First-principles data

formula & case & method & remark & binding energy to a neighboring Mo vacancy (positive = attractive) [eV] & vacancy-hop activation energy relative to Mo self-diffusion (migration barrier difference minus binding energy) [eV] \\
\hline
Pt substituting for Mo in amorphous Mo$_2$C & mean over sites & r²SCAN & not checked against measurements; a learned potential made the glass; some hops differ from the host atom's; sites were chosen for an easy hop of the host's atom & 0.48 & -0.64 \\